DFT results

Compound, Space group, Case, Theory, Remark, Result
SbSe2, C2/m, (11-5) surface, r²SCAN+rVV10, -, specific surface energy 0.4 J/m^2
ZrMoC2, P63/mmc, -, r2SCAN, -, cell volume per atom 11 Å³ per atom
Ba8HfTi7O24, I4mm, (101) surface, r2SCAN, -, specific surface energy 1.3 J/m^2
PbPd4Sc2Ge, "P4/mmm, #123", spin-orbit: if heavy, "Eliashberg theory (on r²SCAN's linear response, with PBEsol's spin-orbit correction)", -, "isotropic Eliashberg T_c (r2SCAN, SOC-corrected where applicable) 3.6 K; anisotropic Eliashberg T_c (r2SCAN, with any spin-orbit correction) 3.8 K; electron-phonon mass enhancement parameter λ 0.87; logarithmically averaged phonon energy ħω_log 7.1 meV; Sommerfeld constant from r2SCAN with any spin-orbit coupling correction included 15.48 mJ/(mol K²); clean-limit λ_L (r2SCAN, SOC-corrected where applicable) 67 nm"
SnTiF6(2-1-16), "R-3, #148", -, r2SCAN, -, specific surface energy 0.1 J/m^2
SnY3Se2, "C2/c, #15", -, "r²SCAN, for the best-conducting or the mean polarisation", above a zero of ε1 at 1.13 eV that is too damped to count, lowest plasmon resonance energy (max-conductivity or avg. polarization) 14.94 eV
AlAcN2, "P21/c, #14", -, HSE06, -, cell volume per atom 16 Å³ per atom
Sn2PbPo2Te, "I4/mmm, #139", -, r²SCAN+rVV10, -, elastic shear modulus 27 GPa; Young's modulus E 68 GPa
iseite (Mo3Mn2O8), -, temperature: 300, r2SCAN, -, "four-phonon scattering rate of heat-carrying phonons normalized to their total rate at 300 K (Boltzmann equation, r2SCAN functional) 2.8 %; phonon MFP at 50% of cumulative κ_L at 300 K from the Boltzmann transport equation with r2SCAN 70.6 nm"
CrNiAl2, P4/mmm, -, r2SCAN, -, bulk elastic modulus 124 GPa
BOF, Pca21, -, G₀W₀@r²SCAN, -, theoretical minimum direct band gap (G0W0+SOC) 13.37 eV; theoretical offset of the smallest direct gap above the band gap in G0W0 with SOC 0.00 eV
GaN3, "P-43m, #215", -, HSE06, -, net magnetic moment μ 0.0 Bohr magnetons per atom
3R-silver cobaltite, -, "temperature: 300, mass of: Ag, mass: 300.0", "Boltzmann equation in r²SCAN+U, with Ag's mass set to 300", -, "κ_l,avg (300 K, BTE, r2SCAN+U, mass of one element modified) 78.70 W/mK; largest principal value of the r2SCAN+U BTE lattice thermal conductivity tensor at 300 K after mass substitution on one element 99.34 W/mK; lattice thermal conductivity along the least conductive direction at 300 K (BTE, r2SCAN+U, atomic mass of one element modified) 37.42 W/mK; lattice thermal conductivity anisotropy ratio κ_max/κ_min at 300 K (BTE, r2SCAN+U, one element's mass changed) 2.65; isotopically pure κ_lat at 300 K (orientational average, phonon BTE, r²SCAN+U, mass substitution on one element) 80.11 W/mK; mean phonon Γ/ω at 300 K (r2SCAN+U BTE, atomic mass of one species altered) 0.52 %"
germanium(II) selenide(10-10), "P63mc, #186", -, r2SCAN, -, specific surface energy 0.2 J/m^2
HfZrAl5Si, Imm2, -, r2SCAN, -, formation enthalpy -0.4 eV/atom
ScHO, "F-43m, #216", temperature: 300, Boltzmann equation in the hybrid HSE06, -, "orientation-averaged phonon thermal conductivity at 300 K calculated with the HSE06 hybrid functional 23.7 W/mK; min. principal κ_L (300 K, BTE, HSE06) 23.70 W/mK; ratio of κ_L along the most conductive direction to that along the least conductive at 300 K (Boltzmann transport, HSE06) 1.00; average phonon linewidth as a percentage of frequency at 300 K from a BTE calculation at the HSE06 level 1.36 %; coherence fraction κ_C/κ_L at 300 K (HSE06, BTE) 1.03 %"